Crystal & System & Method & Remark & d$_{NN}$(Mn–O) at q = -1 [Å] & d$_{NN}$(Mn–O) at q = -2 [Å] \\
\hline
tetragonal hafnium oxide & Mn at an interstitial site & DD-RSH-CAM & this charge state isn't settled & 2.15 & 2.12 \\